Task: estimate the RPBE + Boltzmann transport result for C49 ZrSi2 (remark: the same calculation in r2SCAN missed its lab check).
Answer: phonon-limited resistivity at 295 K (along a) 15.4 μΩ cm, phonon-limited resistivity at 295 K (along b) 37.3 μΩ cm, phonon-limited resistivity at 295 K (along c) 13.0 μΩ cm and phonon-limited resistivity at 295 K (averaged over directions) 17.8 μΩ cm

Q: What does B2GP-PLYP-D3(BJ)//ωB97X-D3(BJ) give for the gas-phase dissociative ionization e⁻ + Rh(N2) → Rh⁺ + N2 + 2 e⁻ (remark: not checked against measurements; an atom's spin-orbit lowering may be too small)?
A: The thermochemical threshold energy at 0 K is 8.38 eV.

Q: What does HSE06+rVV10 on r2SCAN+rVV10 geometries give for isolated Cr atom on a suspended pristine 1T-HfS2 monolayer (adsorption site, 48-atom periodic sheet)?
A: The highest filled level relative to the vacuum (on the atom's side) is -4.93 eV and the lowest empty level relative to the vacuum (on the atom's side) is -4.64 eV.

Task: estimate the rev-vdW-DF2//r2SCAN+rVV10 result for the reaction [C5H6O2]H* + Ru(EtCp)(dmpd) → [C5H6O2]Ru(EtCp)* + Hdmpd (Ru(EtCp)(dmpd) = (2,4-dimethylpentadienyl)(ethylcyclopentadienyl)ruthenium) at a full inhibitor layer of acetylacetone (enol) (bound by Hacac → C5H7O2* + ½ H2; 2.5 per nm²), less one molecule per cell, on bare Ru(0001) (1.57 nm² cell) (remark: not checked against measurements).
Answer: transition-state energy (relative to the separated reactants) 1.43 eV, activation barrier (from the adsorbed state) 2.31 eV, reaction energy (from the separated reactants to the adsorbed products) 0.57 eV and reaction energy (from the separated reactants to the separated products) 1.87 eV

Q: What does r2SCAN-D4/SMD//B3LYP-D4 give for the reaction in water with NH3 and Si(OH)3(OAl(OH)2(H2O)) as reactants and Si(OH)4 and Al(OH)2(NH2)(H2O) as products (undissociated solutes at 1 mol L⁻¹ in pure water, no explicit solvent molecules) (remark: checked against only a few measurements)?
A: The Gibbs energy of reaction at 25 °C is -8.7 kJ/mol.

Task: estimate the r2SCAN+rVV10 result for NH on clean NiAl(110) (non-dissociative adsorption, θ = 1.08 nm⁻²).
Answer: deformation energy of the surface 0.16 eV, deformation energy of the adsorbate 0.02 eV, interaction energy of the deformed adsorbate and surface -4.94 eV, nonlocal dispersion term of the adsorption energy -0.11 eV, zero-point energy change on adsorption 0.19 eV and highest harmonic wavenumber of the adsorbate 3516 cm-1

Q: What does r2SCAN on HSE06 geometries give for the As_O defect in m-ZrO2 (charge 0, spin 1/2, on the O site with 3 Zr at a mean 2.09 Å, about C1 symmetry, nucleus: As with 4 Zr at 2.49 to 2.83 Å and 3 O at 2.60 to 2.81 Å, part of the defect and with the most spin) (remark: this charge is never the stable one)?
A: The quadrupole coupling eQVzz/h of ⁷⁵As is 255 MHz and the net spin on the atom (in its Voronoi cell) is 0.550 electrons.

Q: What does ωB97M-V/SMD//B3LYP-D4 give for H2SO4-assisted hydrolysis of the B-O bond in B(OH)2-OSi(OH)3 (a borosilicate glass cluster model) in aqueous solution (associative reaction path, 1 M etchant as a preformed complex, 3 added explicit waters) (remark: this method missed its lab check)?
A: The Gibbs energy barrier at 25 °C (largest rise from the reactants or any minimum reached first) is 57.8 kJ/mol and the log10 of the Eyring rate per bond in s⁻¹ (25 °C, 1 mol/L of preassociated etchant) is 2.7.